compound	space group	theory	remark	result
C15H13N5O2	Pc, no. 7	r2SCAN+rVV10 shifted to the HSE06 gap	-	onset of direct absorption at 1 per μm 3.79 eV; calculated onset above band gap 0.28 eV; onset of direct absorption at 10 per μm 3.85 eV; direct absorption at 589 nm 0.00 per μm; efficiency of an ideal solar cell 0.5 μm thick by direct absorption 0.2 %
AlWO4	C2/m	r2SCAN+U	-	mean electron mass 3.80 m_e
AgMgPtSc	F-43m, no. 216	r²SCAN	-	shear modulus 38.1 GPa; Young's modulus 103 GPa; Poisson ratio 0.35; density 8.79 g/cm³; hydrostatic bulk modulus 110 GPa; universal anisotropy index 0.70
In(SeO3)(OH)	P-1	r²SCAN	-	elastic constant (C45) 1.3 GPa; elastic constant (C46) 2.3 GPa; elastic constant (C56) -4.5 GPa
AsCaNNi	P4/nmm, no. 129	r²SCAN	-	net moment 0.00 μB/atom
Ba6O8U	Fm-3m, no. 225	r2SCAN+U	-	states at the Fermi level per eV per atom of its element (Ba 5d) 0.27; states at the Fermi level per eV per atom of its element (U 6d) 0.029; states at the Fermi level per eV per atom of its element (U 5f) 0.14; states at the Fermi level per eV per atom of its element (O 2p) 0.011
WCoP	P21/m	r²SCAN	-	nearest neighbours (Co–P) 2.15 Å; nearest neighbours (W–P) 2.32 Å
S10Ti5V	P-1, no. 2	r²SCAN	-	states at the Fermi level per eV per atom of its element (Ti 3d) 0.82; states at the Fermi level per eV per atom of its element (V 3d) 0.37; states at the Fermi level per eV per atom of its element (S 3p) 0.079
Fe3MgRh4	Pmmm, no. 47	r²SCAN	-	unscreened plasma energy of free electrons 4.52 eV; least unscreened plasma energy over polarisations 4.29 eV; sunlight absorbed by an opaque piece 42 %; daylight through a 10 nm film 14 %; width of hyperbolic range 0.00 eV; mean interband ε2 from 800 to 2500 nm 21
PtRu2Sc4Sn	R-3m, no. 166	r²SCAN	-	elastic constant (C11) 206 GPa; elastic constant (C12) 107 GPa; elastic constant (C13) 93.1 GPa; elastic constant (C33) 209 GPa; elastic constant (C44) 49.5 GPa; elastic constant (C14) -14.4 GPa
AlNiPt6	Fmmm, no. 69	r²SCAN	-	elastic constant (C11) 423 GPa; elastic constant (C12) 170 GPa; elastic constant (C13) 177 GPa; elastic constant (C22) 298 GPa; elastic constant (C23) 257 GPa; elastic constant (C33) 272 GPa
Sc3Co2Ru	P4/mmm	r²SCAN	metallic, and in good metals electrons carry most of the heat	bulk over shear modulus 1.75; longitudinal sound speed 5.65 km/s; transverse sound speed 3.22 km/s; mean sound speed 3.58 km/s; Debye temperature 425 K; minimum lattice thermal conductivity 1.1 W/(m K)
Ag5Al5La2	Pmmm, no. 47	r²SCAN	-	mean Bader charge (La) 1.50 e; mean Bader charge (Ag) -1.09 e; mean Bader charge (Al) 0.49 e
NbS2	R-3m	r2SCAN+rVV10	-	field gradient Vzz (Nb) -7.08 ×10²¹ V/m²; field gradient's asymmetry (Nb) 0.00; quadrupole coupling size (Nb) 54.8 MHz; highest NQR line (Nb) 9.13 MHz
Ca2PbZn	Fm-3m, no. 225	HSE	-	calculated band gap with spin-orbit coupling 0.00 eV
Al2SbSe4	P4/nnc	HSE	-	calculated least direct gap 2.76 eV; calculated band gap with spin-orbit coupling 2.52 eV; calculated least direct gap with spin-orbit coupling 2.59 eV